Calculated properties

Calculations on Ga on As's site next to Si on As's site in zinc-blende GaAs [F-43m] (in its lowest form at each charge) with HSE06 (remark: the spin is unsure; a charge isn't stable at this strain) yield an E_v-referenced +1/0 charge-state transition energy at -2% biaxial strain in the (001) plane, most favourable orientation of -0.110 eV and an E_v-referenced +1/0 charge-state transition energy at +2% biaxial strain in the (001) plane, most favourable orientation of -0.053 eV.